compound, space group, case, theory, remark, proportion of the equilibrium crystal habit covered by {001} faces [%]
BaP2Ru2, I4/mmm, face: (0 0 1), DFT-r2SCAN, -, 32
PtAg, P-6m2, face: (0 0 1), DFT-PBEsol, -, 22
chalcopyrite copper gallium telluride, I-42d, face: (0 0 1), r2SCAN+rVV10, -, 0.0
ordered Sr0.25Ca0.75Se0.5S0.5, I4/mmm, face: (0 0 1), r2SCAN+rVV10, -, 34
HfNORb, P4/nmm, face: (0 0 1), r2SCAN+rVV10, -, 62
GeLa2Te, P42/mmc, face: (0 0 1), r2SCAN+rVV10, -, 35
chalcopyrite silver gallium sulfide, I-42d, face: (0 0 1), r2SCAN+rVV10, -, 0.0
ordered HgGe0.5Si0.5P2, I-42m, face: (0 0 1), r2SCAN+rVV10, with most of the surface rearranged, 13
HoIr2Si2, P4/nmm, -, DFT-r2SCAN, -, 6
Cs3F7Ti, P4/mbm, face: (0 0 1), r2SCAN+rVV10, -, 0.0
BaCrNa2O5, I4/mcm, face: (0 0 1), DFT-r2SCAN, -, 22
rutile chromium dioxide, -, face: (0 0 1), DFT-r2SCAN, -, 9
ordered HgSn0.5Ge0.5As2, I-4, -, r2SCAN+rVV10, -, 0.0
Hf8N, P2/m, face: (0 0 1), DFT-r2SCAN, -, 15
GeHfTa2, P42/n, face: (0 0 1), r2SCAN+rVV10, -, 3
As2Rh2Tl, Amm2, -, DFT-r2SCAN, -, 73
Br4Cl2Na2Th, P42/mnm, face: (0 0 1), r2SCAN+rVV10, -, 21
As2Na2OV2, I4/mmm, face: (0 0 1), DFT-r2SCAN, -, 60
anti-Ruddlesden–Popper Ca4As2O, I4/mmm, face: (0 0 1), DFT-r2SCAN, -, 33
ordered Mg0.5Cd0.5SnAs2, I-4, -, r2SCAN+rVV10, -, 1
Sr2IrO4, I41/acd, -, DFT-r2SCAN, -, 42
B3C3Li2, P63/mcm, face: (0 0 1), DFT-PBEsol, -, 45
Th2TiC2Se2, I4/mmm, face: (0 0 1), DFT-r2SCAN, -, 67
dysprosium fluorosulfide, P4/nmm, face: (0 0 1), DFT-r2SCAN, -, 37
Al2Pd5Y, I4/mmm, face: (0 0 1), DFT-r2SCAN, -, 7
Na2ThOs4Si2P2, Immm, -, DFT-r2SCAN, with most of the surface rearranged, 0.0
FGeNdRu, P4/nmm, face: (0 0 1), DFT-r2SCAN, -, 29
zinc tin arsenide, P-4m2, face: (0 0 1), r2SCAN+rVV10, -, 17